DFT results

Compound & Case & Method & Remark & Result \\
\hline
amorphous indium gallium zinc oxide with an atomic ratio of In:Ga:Zn = 2:3:1 & O atom (bonded to 3 Ga; 1.94 Å from the defect) at interstitial H (charge +1; as a hydroxyl; nearest metals Ga at 2.4 Å, Ga at 2.6 Å, In at 2.7 Å, Ga at 2.8 Å and Ga at 3.0 Å) & LAK on r²SCAN geometries & such values missed their lab check; a learned potential made the glass & ¹⁷O NMR quadrupolar coupling parameter C_Q 4.34 MHz \\
amorphous indium gallium zinc oxide with an atomic ratio of In:Ga:Zn = 3:2:1 & O atom (bonded to 2 In and 1 Ga; 3.09 Å from the defect) at an O vacancy holding two H (charge +2; as one H on metal and a hydroxyl; the missing O was bonded to 2 In and 1 Ga; nearest metals In at 2.0 Å, In at 2.1 Å, Ga at 2.8 Å, Ga at 3.0 Å and Ga at 3.4 Å) & LAK on r²SCAN geometries & such values missed their lab check; a learned potential made the glass & ¹⁷O NMR quadrupolar coupling parameter C_Q 4.47 MHz \\
amorphous indium gallium zinc oxide with an atomic ratio of In:Ga:Zn = 5:1:3 & O atom (bonded to 2 In and 2 Zn; 3.41 Å from the defect) at an O vacancy holding one H (charge -1; as H on metal; the missing O was bonded to 2 In and 2 Zn; nearest metals In at 1.6 Å, In at 2.0 Å, Zn at 2.1 Å, Zn at 3.2 Å and Zn at 3.5 Å) & LAK on r²SCAN geometries & such values missed their lab check; a learned potential made the glass; metals trap two of the electrons, and in HSE06 such forms are almost never as stable as charge +1 & ¹⁷O NMR quadrupolar coupling parameter C_Q 2.60 MHz \\
amorphous In-Zn mixed oxide with a molar In-to-Zn ratio of 2:1 & O atom (bonded to 2 In and 1 Zn; 3.46 Å from the defect) at interstitial H (charge +1; as a hydroxyl; nearest metals Zn at 2.4 Å, In at 2.5 Å, Zn at 2.5 Å, In at 2.9 Å and Zn at 3.1 Å) & HSE06 on r²SCAN geometries & such values missed their lab check; a learned potential made the glass & ¹⁷O NMR quadrupolar coupling parameter C_Q -4.67 MHz \\
amorphous In-Ga mixed oxide with a molar In-to-Ga ratio of 3:1 & O atom (bonded to 3 In; 2.67 Å from the defect) at interstitial H (charge +1; as a hydroxyl; nearest metals In at 2.6 Å, Ga at 2.6 Å, Ga at 2.7 Å, In at 2.9 Å and In at 2.9 Å) & LAK on r²SCAN geometries & such values missed their lab check; a learned potential made the glass & ¹⁷O NMR quadrupolar coupling parameter C_Q 1.51 MHz \\
Ga$_{2}$O$_{3}$ (amorphous) & O atom (bonded to 3 Ga; 2.45 Å from the defect) (the lower in coupling of 2 such) at an O vacancy holding one H (charge -1; as H on metal; the missing O was bonded to 3 Ga; nearest metals Ga at 1.7 Å, Ga at 1.9 Å, Ga at 2.1 Å, Ga at 3.1 Å and Ga at 3.3 Å) & DFT-r2SCAN & such values missed their lab check; a learned potential made the glass; metals trap two of the electrons; includes a lasting rearrangement of the glass & ¹⁷O NMR quadrupolar coupling parameter C_Q 5.26 MHz; η$_{Q}$ 0.65 \\
amorphous In-Ga mixed oxide with a molar In-to-Ga ratio of 1:2 & O atom (bonded to 1 In and 2 Ga at 1.87 to 2.18 Å), pristine, quenched model 5 & DFT-r2SCAN & such values missed their lab check; a learned potential made the glass & ¹⁷O NMR quadrupolar coupling parameter C_Q 4.91 MHz; η$_{Q}$ 0.34 \\
amorphous In-Zn mixed oxide with a molar In-to-Zn ratio of 1:2 & O atom (bonded to 1 In and 3 Zn; 3.23 Å from the defect) at an O vacancy with one H 2.6 Å away (charge -1; as H on metal; the missing O was bonded to 2 In and 1 Zn; the metals nearest to the vacant site are Zn at 1.7 Å, In at 1.7 Å, In at 1.9 Å, In at 3.2 Å and Zn at 3.7 Å) & DFT-r2SCAN & such values missed their lab check; a learned potential made the glass; metals trap two of the electrons, and in HSE06 such forms are almost never as stable as charge +1 & ¹⁷O NMR quadrupolar coupling parameter C_Q 2.38 MHz; η$_{Q}$ 0.42 \\
amorphous indium gallium zinc oxide with an atomic ratio of In:Ga:Zn = 2:1:3 & O atom (bonded to 4 Zn; 3.68 Å from the defect) at an O vacancy holding two H (charge +2; as one H on metal and a hydroxyl; the missing O was bonded to 4 In; nearest metals In at 2.2 Å, In at 2.2 Å, In at 2.5 Å, Zn at 3.0 Å and In at 3.1 Å) & LAK on r²SCAN geometries & such values missed their lab check; a learned potential made the glass; includes a lasting rearrangement of the glass & ¹⁷O NMR quadrupolar coupling parameter C_Q 2.55 MHz \\
amorphous indium gallium zinc oxide with an atomic ratio of In:Ga:Zn = 10:1:1 & O atom (bonded to 3 In and 1 Zn; 2.92 Å from the defect) at an O vacancy holding one H (charge -1; as H on metal; the missing O was bonded to 3 In and 1 Zn; nearest metals In at 2.1 Å, In at 2.1 Å, Zn at 2.2 Å, In at 2.6 Å and Zn at 3.7 Å) & LAK on r²SCAN geometries & such values missed their lab check; a learned potential made the glass; it may ionize in a larger cell; metals trap two of the electrons, and in HSE06 such forms are almost never as stable as charge +1 & ¹⁷O NMR quadrupolar coupling parameter C_Q 2.64 MHz \\
amorphous In-Ga mixed oxide with a molar In-to-Ga ratio of 2:1 & O atom (neighbours In at 2.12 Å (which has 6 O), In at 2.15 Å (3 O), In at 2.19 Å (6 O); 3.67 Å from the defect) at an O vacancy (charge 0; the missing O was bonded to 4 In; nearest metals In at 1.8 Å, In at 2.1 Å, In at 2.3 Å, In at 2.7 Å and Ga at 3.7 Å) & DFT-r2SCAN & such values missed their lab check; a learned potential made the glass; the sign means little, as η is near 1 & ¹⁷O NMR quadrupolar coupling parameter C_Q -3.21 MHz; η$_{Q}$ 0.99 \\
amorphous In-Zn oxide (In:Zn = 1:1) & O atom (bonded to 2 In and 2 Zn; 3.12 Å from the defect) at an O vacancy (charge 0; the missing O was bonded to 2 In and 2 Zn; nearest metals In at 1.4 Å, Zn at 1.7 Å, In at 2.6 Å, Zn at 2.7 Å and Zn at 3.0 Å) & HSE06 on r²SCAN geometries & such values missed their lab check; a learned potential made the glass; it may ionize in a larger cell & ¹⁷O NMR quadrupolar coupling parameter C_Q -2.06 MHz \\